Computed values

GaN (space group P63mc) doped with 1.2×10²¹ cm⁻³ Ge (2.78% of the N sublattice), neutral dopants in a periodic supercell, undoped r2SCAN lattice parameters, without SOC by r²SCAN (remark: not checked against measurements; the valence band edge is ill-defined) -> calculated mean energy of the majority-spin Ge p level in the gap (above the valence band edge) 0.69 eV, calculated bottom of the majority-spin Ge p level in the gap (above the valence band edge) 0.25 eV, calculated top of the majority-spin Ge p level in the gap (above the valence band edge) 1.06 eV, electron occupancy of the spin-up (majority) Ge p level in the gap 100 %, share on Ge of the majority-spin Ge p level in the gap 29 %